{"compound": "Co3GaN", "space_group": "Pm-3m", "method": "r²SCAN", "cell volume per atom [Å³/atom]": 10.3}
{"compound": "MnFe4Ru", "space_group": "F-43m", "method": "r²SCAN", "cell volume per atom [Å³/atom]": 12.7}